Simulation summary

At the vdW-DF3-opt2 level, Ta2NbC2Si in I4mm shows a volume of 14.0 Å³/atom.